Calculated properties

intermetallic KAu3Sn3(010) [Pmmn], 11.5 Å film / r2SCAN+SOC / specific surface energy 0.57 J/m2
LaTiP2O8 [C2], Cl substituting for O (site 4 of 4), 1 in 32 / r²SCAN / calculated widest DOS gap near the Fermi level E_F 2.898 eV / calculated HOMO-LUMO gap 0.032 eV
ordered Sr0.5Ca0.5ZnSi(11-20) [P-3m1], 10.5 Å film / HISS / calculated E_g (direct) 0.516 eV
intermetallic Ti2Pt9Zn [P4/mmm] / GGA-PBEsol / DOS within ~0.4 eV of E_F 0.503 states/eV per atom
Mn3Co4Ga [I4/mmm] / PBEsol+DMFT / maximum dynamically screened moment of a d shell in the paramagnetic state 3.376 μ_B / maximum equal-time d-shell moment 3.570 μ_B
A15 IrNb3, substitutional copper impurity at the niobium site (Cu_Nb), 1 in 24 / GGA-PBEsol (remark: doubtful) / substitution energy E_sub 1.21 eV
Cd3Zn2S3Te2 [Cm] / PET-OMat-S (machine-learned potential) / mean atomic volume 27.3 Å³/atom
NbWGe4 [C2/m] / MACE-MPA-0 (machine-learned potential) / lowest optical-branch frequency at the BZ center (negative for an imaginary mode) 113.2 cm⁻¹